DFT results

(0001)-oriented β-Si$_3$N$_4$ covered by OH and NH species at respective areal densities of 6.0 and 6.0 per nm², etch step (*N)2(*NH)SiF + HF(g) + HF(g) → (*N)(*NH)SiF2 + *NH + HF(g) (HF breaking the Si-N back bond (to *N), with a second HF as the proton's relay), in-plane cell area of 1.50 nm² / transition-state theory on HSE06-D3(BJ)//r2SCAN+rVV10 with a ωB97M-V cluster correction (remark: r2SCAN+rVV10 missed its lab check on barriers; the surface is metastable, as it has a lower form) / log10 k (k in s⁻¹, reaction from the adsorbed state, 25 °C): -9.9 / log10 k (k in s⁻¹, reaction from the adsorbed state, 250 °C): -0.6 / log10 k (k in s⁻¹, reaction from the adsorbed state, 600 °C): 4.3
α-cristobalite SiO2(101) with 4.9 single silanols per nm², reaction O-Ge(OEt)3* + H2O → O-Ge(OH)(OEt)2* + EtOH (co-reactant's ligand exchange; following O-H* + Ge(OEt)4 → O-Ge(OEt)3* + EtOH; the grafted Ge is bonded to one O of the surface), 1.63 nm² cell / transition-state theory on rev-vdW-DF2//r2SCAN+rVV10 (remark: r2SCAN+rVV10 missed its lab check on barriers; a higher saddle may lie on the way; the products lie above the transition state) / base-10 logarithm of the forward reaction rate constant (s⁻¹) from the adsorbed complex at 300 °C: 5.1 / base-10 logarithm of the forward reaction rate constant (s⁻¹) from the adsorbed complex at 400 °C: 6.0
Ge(111) with a full layer of H, one on each top Ge atom, etch step (*Ge)2GeI2 → the surface without it + GeI2(g) (GeI2 leaving; once the site has reacted with 1 HI), cell area 1.25 nm² / transition-state theory on HSE06-D3(BJ)//r2SCAN+rVV10 (remark: r2SCAN+rVV10 missed its lab check on barriers; the products lie above the transition state; the saddle may be that of another motion) / base-10 logarithm of the rate constant over the barrier, in s⁻¹, at 25 °C: -12.1 / base-10 logarithm of the rate constant over the barrier, in s⁻¹, at 250 °C: -0.9 / base-10 logarithm of the rate constant over the barrier, in s⁻¹, at 600 °C: 5.1
Si(001)-(2×1) with SB steps having rebonded edges and Cl passivation away from the reaction site, reaction H* + H* → H2(g) (recombinative desorption) at two neighbouring rebonded atoms at a step's foot (Si-H and Ge-H), surface supercell of 4.73 nm² / transition-state theory on rev-vdW-DF2//r2SCAN+rVV10 (remark: r2SCAN+rVV10 missed its lab check on barriers) / log k (base 10, s⁻¹), 400 °C: 1.8 / log k (base 10, s⁻¹), 600 °C: 4.7 / log k (base 10, s⁻¹), 800 °C: 6.6 / log k (base 10, s⁻¹), 1000 °C: 7.8
Si(100)-(2×1) with one Si–OH and one Si–H on every dimer (same-side OH ordering along the row), reaction O-H* + AlMe2(OiPr) → O-AlMe(OiPr)* + CH4 (first ligand exchange), simulation cell of area 1.18 nm² / transition-state theory on HSE06-D3(BJ)//r2SCAN+rVV10 (remark: r2SCAN+rVV10 missed its lab check on barriers) / base-10 logarithm of the forward reaction rate constant (s⁻¹) from the adsorbed complex at 100 °C: 3.0 / base-10 logarithm of the forward reaction rate constant (s⁻¹) from the adsorbed complex at 200 °C: 5.0 / base-10 logarithm of the forward reaction rate constant (s⁻¹) from the adsorbed complex at 300 °C: 6.3 / base-10 logarithm of the forward reaction rate constant (s⁻¹) from the adsorbed complex at 400 °C: 7.2